DFT results

r²SCAN predicts that a (001)-oriented surface of orthorhombic Gd2O5Ti (O termination above Gd, from the bulk band edges) has an electron affinity of 1.85 eV.